Calculated properties

formula  case  functional  remark  oxygen-17 quadrupolar coupling C_Q [MHz]
am-InGaZnO4  O atom (bonded to 3 In and 2 Ga at 1.92 to 2.54 Å), defect-free, melt-quenched sample 2  LAK on r2SCAN geometries  such values missed their lab check; a learned potential made the glass; the sign means little, as η is near 1  2.45